First-principles data

Formula	Symmetry	System	experiment	Functional	Remark	Result
wurtzite-derived ZnSiN2	-	Ga incorporated on the Si sublattice, Ga doping level: 25%	-	r²SCAN+rVV10	doubtful	total magnetic moment per cell 0.949 μB
gallium aluminum nitride GaAlN2	P3m1, No. 156	(11-20) facet, 6.3 Å thick film	-	GGA-PBEsol	-	specific surface energy 2.11 J m⁻²
HfNbZrTiO8	Pm, No. 6	-	-	r2SCAN meta-GGA	doubtful	N(E) within ~0.4 eV of EF 0.205 states/eV per atom; spin polarization ratio near the Fermi energy 95.67 %
titanium niobium silicide TiNbSi4	Amm2, No. 38	neutral Nb antisite on the Ti site, 30-atom host supercell	-	GGA-PBEsol	-	avg. 1NN radial relaxation around the defect (+ outward, − inward) 0.030 Å; largest atomic shift in the host crystal 0.042 Å
ScB7N8	Cm, No. 8	neutral N vacancy defect (site 7 of 8), 48-atom host supercell	-	rev-vdW-DF2	doubtful	total magnetic moment per cell 0.994 μB
tungsten molybdenum oxide W3MoO12	P4mm, No. 99	-	-	GGA-PBEsol	-	lattice constant a 5.298 Å; c-axis lattice parameter 7.925 Å; density 6.266 g/cm^3; average distance from each atom to its closest neighbor 1.813 Å; mean bond length at the W site for 5-fold coordination 1.865 Å
Ta3WC2	P3m1	Nb substituting for Ta (site 2 of 3), 1 in 12	-	TPSS	-	N(E) within ~0.4 eV of EF 0.322 states/eV per atom
alpha-Tb	-	-	saturation moment per atom 9.34 μB (magnetization)	GGA-PBEsol	-	magnetic moment per atom 5.95 μB/atom